r2SCAN+U predicts that Ti3TaO8 (space group P1) has an effective mass of electrons at an angle of 4° to the normal of the (100) plane of 3.0 m_0, an effective electron mass at 4° to the b* axis of 20 m_0 and an effective electron mass at 5° to the c direction of 24 m_0.
r2SCAN+rVV10 predicts that CsK2MgBr5 (space group Immm) has an effective electron mass in the a direction of 0.36 m_0, an electron effective mass along c of 0.37 m_0 and an electron effective mass along b of 0.41 m_0.
r2SCAN+rVV10 predicts that Rb2CuHCl6 (space group I4/mmm) has an ab-plane effective electron mass of 0.94 m_0.
r2SCAN+rVV10 gives K2WSe4 (space group Pnma) an electron effective mass along b of 0.53 m_0, an electron effective mass along c of 1.2 m_0 and an effective electron mass in the a direction of 1.8 m_0.
r2SCAN+rVV10 predicts that Tl3Y3SnS8 (space group R-3m) has an ab-plane effective electron mass of 0.30 m_0 and an electron effective mass along c of 15 m_0.
r2SCAN+rVV10 predicts that BaSe2S (space group Cc) has a m_e* at 22° from [101] of 0.75 m_0, an electron effective mass along b of 2.1 m_0 and a m_e* at 6° from [10−1] of 3.4 m_0.
r2SCAN+rVV10 predicts that TlInI2 (space group Amm2) has an effective electron mass in the a direction of 0.20 m_0, an electron effective mass along b of 0.24 m_0 and an electron effective mass along c of 0.46 m_0.
r2SCAN+U predicts that Sr5MnFe4O10 (space group Fmmm) has an effective electron mass in the a direction of 0.21 m_0, an electron effective mass along b of 0.60 m_0 and an electron effective mass along c of 0.66 m_0.
DFT (r2SCAN) gives RbPO3 (rubidium polyphosphate) (space group Cmcm) an electron effective mass along b of 0.52 m_0, an effective electron mass in the a direction of 0.55 m_0 and an electron effective mass along c of 0.55 m_0.
r2SCAN+rVV10 predicts that LiHg2Br5 (space group P1) has a m_e* at 19° from [11−1] of 0.42 m_0, a m_e* at 14° from [1−10] of 0.64 m_0 and an effective electron mass at 20° to the c direction of 0.85 m_0.
r2SCAN+rVV10 predicts that Sr2In3PaSe6 (space group C2/m) has an electron effective mass along b of 18 m_0 and an effective mass m_n* for electrons 8° away from the a axis of 25 m_0.
DFT (r2SCAN) predicts that La4O4Se3 (space group Amm2) has an effective electron mass in the a direction of 0.11 m_0, an electron effective mass along b of 2.2 m_0 and an electron effective mass along c of 3.1 m_0.
r2SCAN+rVV10 gives Ta3SeBr6Cl (space group P3m1) an ab-plane effective electron mass of 6.6 m_0 and an electron effective mass along c of 1.2 m_0.
r2SCAN+rVV10 predicts that C7H16F3NO3S (space group P-1) has a m_e* at 9° from [01−1] of 0.95 m_0, a m_e* at 12° from [1−1−1] of 1.0 m_0 and a m_e* at 17° from [111] of 1.6 m_0.
DFT (r2SCAN) predicts that Rb2Pt(OH)6 (space group R-3) has an ab-plane effective electron mass of 1.3 m_0 and an electron effective mass along c of 0.96 m_0.
r2SCAN+rVV10 predicts that C10H6Cu3N16O4 (space group P21/c) has an effective electron mass in the a direction of 27 m_0.
r2SCAN+U predicts that TmCrO4 (space group I4122) has an ab-plane effective electron mass of 6.5 m_0 and an electron effective mass along c of 2.3 m_0.
r2SCAN+U predicts that K2MnCl2F2 (space group I4/mmm) has an ab-plane effective electron mass of 0.51 m_0 and an electron effective mass along c of 0.46 m_0.
DFT (r2SCAN) gives BaCa2Ti2H14 (space group I4/mmm) an ab-plane effective electron mass of 1.3 m_0 and an electron effective mass along c of 1.1 m_0.
DFT (r2SCAN) predicts that CaHf(AsO4)2 (space group I-4m2) has an ab-plane effective electron mass of 0.46 m_0 and an electron effective mass along c of 0.50 m_0.
r2SCAN+rVV10 gives C10H9ClN2O4 (space group Pc) an electron effective mass along b of 5.7 m_0, an effective electron mass at 8° to the c direction of 19 m_0 and an effective mass of electrons at an angle of 8° to the normal of the (100) plane of 44 m_0.
r2SCAN+rVV10 gives CaZn(TeO3)2 (space group C2/c) a m_e* (8° from c*) of 1.8 m_0, an electron effective mass along b of 3.3 m_0 and an effective mass m_n* for electrons 8° away from the a axis of 4.8 m_0.
DFT (r2SCAN) gives Ba2BiSbO6 (space group C2/m) an electron effective mass along b of 0.34 m_0, an effective mass m_n* for electrons 13° away from the a axis of 0.36 m_0 and a m_e* (13° from c*) of 0.39 m_0.
DFT (r2SCAN) predicts that Na5PS4Cl2 (space group Amm2) has an electron effective mass along b of 0.92 m_0, an effective electron mass in the a direction of 1.3 m_0 and an electron effective mass along c of 5.1 m_0.